LDA gives perovskite CaTiO3 with 2 Ca replaced by Na and 2 Ti by Ta in a supercell of 8 formula units (one SQS supercell relaxed to zero stress, P1 symmetry, pseudocubic a ≤ b ≤ c) (remark: not checked against measurements; the perovskite cell's tilts and polarity may come from its cation order) a mean interoctahedral B–X–B bond angle of 153.1 ° and a maximum absolute deviation of the lattice angles α, β, γ from 90° of 1.2 °. LDA predicts that a perovskite cell of 8 SrTiO3 units with 1 of its strontium atoms replaced by calcium (P-4m2, cell relaxed at zero pressure, pseudocubic frame with a ≤ b ≤ c) (remark: not checked against measurements; the perovskite cell's tilts and polarity may come from its cation order) has a mean interoctahedral B–X–B bond angle of 167.4 °.